First-principles data

PBE predicts that ScGaZnO4 [R3m] has a lowest zone-centre optic mode frequency (negative when imaginary) of 99.12 cm^-1.

MACE-MPA-0 (machine-learned potential) predicts that LuBiSc2O6 [R32] has a lowest zone-centre optic mode frequency (negative when imaginary) of -163.6 cm^-1.

PBEsol gives InGaSbAs [R3m] a lowest zone-centre optic mode frequency (negative when imaginary) of 41.75 cm^-1.

PET-MAD-S 1.6 (machine-learned potential) predicts that CaBeS4 [P21/c] has a lowest zone-centre optic mode frequency (negative when imaginary) of -251.9 cm^-1.

MACE-MPA-0+D3(BJ) (machine-learned potential) predicts that Sr2SnPbO6 [Fm-3m] has a lowest zone-centre optic mode frequency (negative when imaginary) of -199.4 cm^-1.

PBE predicts that wurtzite gallium(III) antimonide has a lowest zone-centre optic mode frequency (negative when imaginary) of 38.64 cm^-1.

MACE-MPA-0 (machine-learned potential) gives Ga3AlAsSb3 [P3m1] a lowest zone-centre optic mode frequency (negative when imaginary) of 39.43 cm^-1.

LDA predicts that MgLi2 [Fd-3m] ((001)-plane biaxial strain: +2%) has a lowest zone-centre optic mode frequency (negative when imaginary) of 49.82 cm^-1.

MACE-MPA-0+D3(BJ) (machine-learned potential) predicts that Ta2Mo2O11 [R-3m] has a lowest zone-centre optic mode frequency (negative when imaginary) of 40.82 cm^-1.

MACE-MPA-0 (machine-learned potential) gives YPdZnAl [F-43m] (fixed ScPdZnAl cell) a lowest zone-centre optic mode frequency (negative when imaginary) of 115.5 cm^-1.

PET-MAD-S 1.6 (machine-learned potential) gives SrCdF4 [R-3m] a lowest zone-centre optic mode frequency (negative when imaginary) of 85.31 cm^-1.

rev-vdW-DF2 gives titanium diboride (TiB2) [P6/mmm] (fixed HfB2 cell) a lowest zone-centre optic mode frequency (negative when imaginary) of 363.7 cm^-1.

GFN1-xTB (tight binding) gives HfTi3Se8 [Cm] a lowest zone-centre optic mode frequency (negative when imaginary) of -58.47 cm^-1.

r2SCAN gives Ga2InSbAs2 [P3m1] a lowest zone-centre optic mode frequency (negative when imaginary) of 36.39 cm^-1.

Tersoff (force field) predicts that GeSi3 [R3m] ((0001)-plane biaxial strain: -2%) has a lowest zone-centre optic mode frequency (negative when imaginary) of 149.0 cm^-1.

PET-OMat-S (machine-learned potential) gives CsLaFeTaO6 [F-43m] a lowest zone-centre optic mode frequency (negative when imaginary) of -180.5 cm^-1.

RPBE predicts that MgCu2 [Fd-3m] (at 10 gigapascals) has a lowest zone-centre optic mode frequency (negative when imaginary) of 102.3 cm^-1.

PBE gives perovskite barium metastannate a lowest zone-centre optic mode frequency (negative when imaginary) of 116.5 cm^-1.

PBEsol gives LuNbO4 [P2/c] (on the lattice of InNbO4) a lowest zone-centre optic mode frequency (negative when imaginary) of 64.68 cm^-1, a mean electronic dielectric constant ε_∞ of 5.079 and an orientationally averaged refractive index in the long-wavelength limit of 2.254.

PBEsol predicts that HgZnSSe [P3m1] has a lowest zone-centre optic mode frequency (negative when imaginary) of 31.54 cm^-1.

rev-vdW-DF2 predicts that hexagonal-diamond Ge [P63/mmc] has a lowest zone-centre optic mode frequency (negative when imaginary) of 45.92 cm^-1.

PBEsol predicts that a sheet of TaS2 (+0.75% biaxial strain in its plane) has a lowest zone-centre optic mode frequency (negative when imaginary) of 221.8 cm^-1.

PBEsol predicts that a sheet of germanium(II) selenide (GeSe) (biaxial strain ε_∥ = -1%) has a lowest zone-centre optic mode frequency (negative when imaginary) of 73.22 cm^-1.

PBEsol gives Na4H3F [P4/mmm] (+0.75% shear strain between [110] and [001]) a lowest zone-centre optic mode frequency (negative when imaginary) of 100.8 cm^-1.